According to r²SCAN, ordered Rb0.5K1.5Po (P-4m2, no. 115) (remark: doubtful) has a hole effective mass (harmonic mean over directions) of 2.601 m_0. According to DFT-LDA, ordered BeZn1.5Cd0.5S2Te (P1, no. 1) (remark: doubtful) has a hole effective mass (harmonic mean over directions) of 0.493 m_0. According to optB88-vdW, K2LiSb (R3m, no. 160) has a hole effective mass (harmonic mean over directions) of 0.381 m_0, a Hill shear modulus of 8.76 GPa, a Young's modulus E in the Hill approximation of 21.67 GPa, an elastic stiffness c11 of 36.95 GPa and an elastic stiffness c12 of 10.69 GPa. At the r2SCAN+D3(BJ)-ATM level, CsMgH2F (P4/mmm, no. 123) shows a hole effective mass (harmonic mean over directions) of 0.655 m_0. At the r2SCAN+D3(BJ) level, Na2InNbO4 (I-42m, no. 121) shows a hole effective mass (harmonic mean over directions) of 1.824 m_0. According to r²SCAN, Cu2GaBTe3Se (P1, no. 1) has a hole effective mass (harmonic mean over directions) of 0.227 m_0, a highest zone-center phonon frequency of the computed cell of 501.8 cm-1 and a ΔE_mix vs. I-4 Cu2GaBSe4 and I-4 Cu2GaBTe4 of 14.67 meV atom⁻¹. At the r²SCAN level, Rb2AcBiS4 (P2/m, no. 10) shows a hole effective mass (harmonic mean over directions) of 0.822 m_0. At the rVV10 level, Ge2Bi2S5 (P-3m1, no. 164) (remark: doubtful) shows a hole effective mass (harmonic mean over directions) of 0.354 m_0.